Computed values

With r2SCAN, we obtain for a (101̄0) slab of Co₃Ta₂Si (#194) (film 4.2 angstroms in thickness) a surface energy γ of 3.3 J m⁻².
Calculations on a neutral Mg vacancy in Pd₈Pt₃Mg₂ (#2) (26-atom supercell, elemental reference states) with HSE06 (remark: doubtful: it includes the strain energy of another functional's geometry) yield a defect formation enthalpy ΔHf of 3.8 eV.
With HSE06, we obtain for a neutral S-on-Te antisite (site 2 of 2) in Pb4SSeTe2 (P2/m) (32-atom cell) a computed largest spacing between adjacent energy levels near the Fermi level of 1.004 eV and a computed energy of the lowest unoccupied state relative to the highest occupied state of 1.004 eV.
Calculations on an Ir-for-Os substitution in OsSbTe (#14) (1-in-16 replacement) with optB88-vdW yield a computed largest spacing between adjacent energy levels near the Fermi level of 0.538 eV and a computed energy of the lowest unoccupied state relative to the highest occupied state of 0.000 eV.